r2SCAN+rVV10 with HSE06 band edges predicts that P63/mmc Mg(0001) on Pnma CaSnO3(100) (remark: this method failed a lab check: a barrier's change between two metals on one substrate) has an electron barrier of -0.177 eV and a hole barrier of 4.39 eV.

r2SCAN with hybrid band edges predicts that an a-Al0.7La0.3O0.91N0.39 gate dielectric on GaN (remark: a learned potential made the glass; this method failed a lab check: barrier for electrons) has an electron barrier of 1.73 eV.

r2SCAN with HSE06 band edges gives a Nb contact on Ge (111) an electron barrier of 0.599 eV and a hole barrier of 0.0538 eV.

r2SCAN+rVV10 with HSE06 band edges predicts that a tetragonal TiAl (110)/β-ZrMo2O8 (001) Schottky contact (remark: this method failed a lab check: a barrier's change between two metals on one substrate) has an electron barrier of 0.478 eV and a hole barrier of 3.85 eV.

r2SCAN+rVV10 with HSE06 band edges gives a bcc Ta (110)/cubic GaAs (110) Schottky contact (remark: this method failed a lab check: a barrier's change between two metals on one substrate) an electron barrier of 0.346 eV and a hole barrier of 0.960 eV. When Ta on GaAs is measured, the Schottky barrier for electrons is 0.85 eV (300 K, n-type; average where reported values spread).

r2SCAN+rVV10 with HSE06 band edges gives a fcc Rh (100)/rhombohedral RbNdO2 (10-14) Schottky contact (remark: this method failed a lab check: a barrier's change between two metals on one substrate; 4f levels left out) an electron barrier of 2.06 eV and a hole barrier of 2.73 eV.

r2SCAN with HSE06 band edges gives a Gd3Si5 contact on AlAs (001) (remark: this method failed a lab check: a barrier's change between two contacts on one III–V crystal; this method failed a lab check: a barrier's change between two nitrides or other such compounds on Si or Ge; 4f levels left out) an electron barrier of 0.324 eV and a hole barrier of 1.67 eV.

r2SCAN+rVV10 with HSE06 band edges predicts that a tetragonal TaP (001)/tetragonal CdZnTe2 (100) [zincblende (110)] Schottky contact (remark: this method failed a lab check: a barrier's change between two metals on one substrate) has an electron barrier of 0.463 eV and a hole barrier of 1.07 eV.

r2SCAN+rVV10 with HSE06 band edges gives a L12 VIr3 (110)/zinc-blende AlSb (110) Schottky contact (remark: this method failed a lab check: a barrier's change between two metals on one substrate) an electron barrier of 1.05 eV and a hole barrier of 0.504 eV.

r2SCAN+rVV10 with HSE06 band edges predicts that a fcc Pd (111)/cubic CaO (100) Schottky contact (remark: this method failed a lab check: a barrier's change between two metals on one substrate) has an electron barrier of 2.89 eV and a hole barrier of 2.42 eV.

r2SCAN+rVV10 with HSE06 band edges gives Im-3m K(110) on R3m MoS2(0001) (remark: this method failed a lab check: a barrier's change between two metals on one substrate) an electron barrier of 0.366 eV and a hole barrier of 1.04 eV.

r2SCAN+rVV10 with HSE06 band edges gives a tetragonal TaO2 (100)/rhombohedral Al2O3 (01-12) Schottky contact, lattice match 2 (remark: this method failed a lab check: a barrier's change between two metals on one substrate) an electron barrier of 3.50 eV and a hole barrier of 4.69 eV.

r2SCAN+rVV10 with HSE06 band edges gives a tetragonal Mo5Si3 (100)/SiO2 (001) (I-42d) Schottky contact (remark: this method failed a lab check: a barrier's change between two metals on one substrate) an electron barrier of 3.36 eV and a hole barrier of 4.47 eV.

r2SCAN+rVV10 with HSE06 band edges predicts that 1L WS2/Ru (10-11) (remark: this method failed a lab check: a barrier's change between two contacts, against spectra) has an electron barrier of 0.855 eV and a hole barrier of 1.21 eV.

r2SCAN+rVV10 with HSE06 band edges predicts that Fm-3m Al(111) on F-43m TiPtGe(110), fit 2 (remark: this method failed a lab check: a barrier's change between two metals on one substrate) has an electron barrier of 0.775 eV and a hole barrier of 0.730 eV.

r2SCAN with HSE06 band edges predicts that a TaN contact on InGaAs2 (001) (remark: this method failed a lab check: a barrier's change between two contacts on one III–V crystal; this method failed a lab check: a barrier's change between two nitrides or other such compounds on Si or Ge) has an electron barrier of -0.0283 eV and a hole barrier of 0.547 eV.

r2SCAN with HSE06 band edges gives a Ta contact on GaSb (100) (remark: this method failed a lab check: a barrier's change between two contacts on one III–V crystal; this method failed a lab check: a barrier's change between two nitrides or other such compounds on Si or Ge) an electron barrier of 0.479 eV and a hole barrier of 0.0581 eV.

r2SCAN+rVV10 with HSE06 band edges gives a fcc Au (111)/orthorhombic BaB2Se6 (001) Schottky contact (remark: this method failed a lab check: a barrier's change between two metals on one substrate) an electron barrier of 1.20 eV and a hole barrier of 1.39 eV.

r2SCAN+rVV10 with HSE06 band edges predicts that a WC-type MoP (10-10)/tetragonal ZnGa2S4 (100) Schottky contact (remark: this method failed a lab check: a barrier's change between two metals on one substrate) has an electron barrier of 1.67 eV and a hole barrier of 1.90 eV.

r2SCAN+rVV10 with HSE06 band edges predicts that a hexagonal Hf (10-10)/hexagonal LiO (10-10) Schottky contact, lattice match 2 (remark: this method failed a lab check: a barrier's change between two metals on one substrate) has an electron barrier of 0.894 eV and a hole barrier of 3.47 eV.

r2SCAN+rVV10 with HSE06 band edges predicts that 1L MoS2/V (100) (remark: the sheet didn't stay whole; this method failed a lab check: a barrier's change between two contacts, against spectra) has an electron barrier of 1.27 eV and a hole barrier of 0.804 eV.

r2SCAN+rVV10 with HSE06 band edges gives a hexagonal WB2 (0001)/rhombohedral MgTiO3 (0001) Schottky contact (remark: this method failed a lab check: a barrier's change between two metals on one substrate) an electron barrier of 0.558 eV and a hole barrier of 4.71 eV.

r2SCAN+rVV10 with HSE06 band edges gives I4/mcm CuAl2(101) on C2/m Al2O3(100) (remark: this method failed a lab check: a barrier's change between two metals on one substrate) an electron barrier of 2.31 eV and a hole barrier of 4.33 eV.

r2SCAN+rVV10 with HSE06 band edges predicts that 1L GeS/CoSi2 (111) (remark: the sheet didn't stay whole; this method failed a lab check: a barrier's change between two contacts, against spectra) has an electron barrier of 1.06 eV and a hole barrier of 1.34 eV.

r2SCAN+rVV10 with HSE06 band edges gives a fcc Ni (111)/cubic BP (111)B Schottky contact (remark: this method failed a lab check: a barrier's change between two metals on one substrate) an electron barrier of 0.918 eV and a hole barrier of 1.03 eV.

r2SCAN+rVV10 with HSE06 band edges gives a cubic VN (100)/cubic Cs2SnCl6 (100) Schottky contact (remark: this method failed a lab check: a barrier's change between two metals on one substrate) an electron barrier of 0.594 eV and a hole barrier of 3.33 eV.

r2SCAN+rVV10 with HSE06 band edges gives a MAX-phase Ti2AlN (10-10)/hexagonal GaN (10-10) Schottky contact (remark: this method failed a lab check: a barrier's change between two metals on one substrate) an electron barrier of 1.02 eV and a hole barrier of 2.18 eV.

r2SCAN+rVV10 with HSE06 band edges gives a hcp Os (0001)/monoclinic SrSiO3 (10-1) Schottky contact (remark: this method failed a lab check: a barrier's change between two metals on one substrate) an electron barrier of 2.67 eV and a hole barrier of 3.79 eV.

r2SCAN with hybrid band edges predicts that an a-Ta0.6Zn0.4O1.9 gate dielectric on GaN (remark: a learned potential made the glass; this method failed a lab check: barrier for electrons) has an electron barrier of 1.39 eV.

r2SCAN+rVV10 with HSE06 band edges predicts that Cmcm V2B3(010) on P4/nmm LaCuOSe(100) (remark: this method failed a lab check: a barrier's change between two metals on one substrate) has an electron barrier of 0.878 eV and a hole barrier of 1.75 eV.

r2SCAN+rVV10 with HSE06 band edges gives a bcc Na (100)/orthorhombic MoO3 (100) Schottky contact (remark: this method failed a lab check: a barrier's change between two metals on one substrate) an electron barrier of 0.218 eV and a hole barrier of 2.98 eV.

r2SCAN+rVV10 with HSE06 band edges predicts that monolayer WSSe (S side down) on Ti(10-11) (remark: the sheet didn't stay whole; this method failed a lab check: a barrier's change between two contacts, against spectra) has an electron barrier of 0.987 eV and a hole barrier of 0.943 eV.